Q: What does DFT-PBE give for monoclinic YScTa2O8 [C2, #5] (at the lattice parameters of YLuTa2O8)?
A: The average nearest-neighbour interatomic distance is 1.975 Å and the mean Sc-site bond distance (CN = 8) is 2.320 Å.